transfer of one chlorine atom from Si2Cl6* to the surface, leaving SiCl2SiCl3*, on CoSi(100) (Co/Si-terminated, 3.4 preadsorbed CO/nm²), 1.17 nm² surface supercell by r²SCAN+rVV10//rev-vdW-DF2 (remark: the same calculation in rev-vdW-DF2 missed its lab check on clean surfaces' barriers; any barrier to entering the layer is left out; the slab's lower magnetic state isn't used) => transition-state energy relative to the gas-phase reactant -1.08 eV